Computed values

r2SCAN gives an In atom (bonded to 4 O; to 5 O without the defect; 3.16 Å from the defect) at an O vacancy (charge +2; the missing O was bonded to 3 In and 1 Zn; nearest metals In at 2.4 Å, In at 2.6 Å, Zn at 2.8 Å, In at 3.2 Å and Zn at 3.3 Å) in amorphous InGaZnO4 of low density (5.24 g/cm³) (remark: such values missed their lab check, which had only other elements; a learned potential made the glass; includes a lasting rearrangement of the glass) a C_Q(¹¹⁵In) of 206 MHz and a quadrupole asymmetry parameter η of 0.64.